Computed values

NiNbSi$_{2}$ (100) surface (P4/nmm), slab thickness = 5.3 Å / r²SCAN / total magnetic moment per atom 0.00 Bohr magnetons per atom
HfV6Ge6 (P6/mmm) / PET-MAD-S 1.6 (machine-learned potential) / formation energy -0.44 eV atom⁻¹
Hf3ZrTi4As4 (Amm2) / HSE / N(E) within ~0.4 eV of E$_{F}$ 0.412 states/eV per atom / alloy formation enthalpy from the I4/mmm parent compounds ZrTiAs and HfTiAs 0.170 meV per atom
Al$_{3}$NiRu$_{2}$ (110) surface (P4/mmm), slab thickness = 8.4 Å / r²SCAN / work function 4.84 eV
Mg$_{2}$GeSiO$_{6}$ (P2$_{1}$/c) / HISS / average electron effective mass 0.51 m0
TiIrP (P-62m), (10-10) surface, 10.7 Å film / HSE / work function 4.06 eV
CdSbP (100) surface (C2), slab thickness = 8.8 Å / MS0 (remark: doubtful: it includes the strain energy of another functional's geometry) / surface energy per unit area 0.49 J/m²
Pt$_{3}$CoFe$_{2}$, film, in (010) orientation,, thickness ≈ 11 Å, indexed as {110} in the underlying tetragonal cell, Mn substituted for the outermost Fe / HSE / N(E) within ~0.2 eV of E$_{F}$ 0.355 states/eV per atom / spin polarisation of the electronic states near the Fermi level -33.06 % / maximum spin magnetic moment on a single atom 4.443 μB
Cu$_{2}$AgCo (R3m) / EAM (force field) (remark: without LO-TO splitting) / highest-frequency Γ mode without LO–TO splitting 260 cm^-1
MoZnF$_{6}$ (R$\bar{3}$) / GAM (remark: doubtful: it includes the strain energy of another functional's geometry) / formation energy -2.43 eV atom⁻¹
Sn$_{2}$InAlBa$_{4}$As$_{2}$ (Pm) / GAM / V/N 39.9 Å³ per atom
Pd$_{5}$PtLa$_{2}$ (Pbam), Zn-on-Pt substitution, 1 out of 4 / BEEF-vdW / N(E) within ~0.4 eV of E$_{F}$ 0.217 states/eV per atom
In$_{3}$Au$_{4}$Sb (Pmm2) / WC / N(E) within ~0.4 eV of E$_{F}$ 0.357 states/eV per atom
CuAu$_{3}$Mg (C2/c), neutral Au antisite on the Mg site, 30-atom supercell, referenced to the pure elements / r2SCAN+SOC (remark: doubtful: it includes the strain energy of another functional's geometry) / formation enthalpy 1.34 eV
Ga$_{2}$InAlP$_{3}$Sb (Pm) / GGA-PBEsol / alloy formation enthalpy from the R3m parent compounds In$_{2}$Ga$_{2}$P$_{3}$Sb and Al$_{2}$Ga$_{2}$P$_{3}$Sb -1.974 meV per atom
TiAl2 (Pmmn), (010) surface, 3.7 Å film / GGA-PBEsol / surface energy per unit area 1.66 J/m²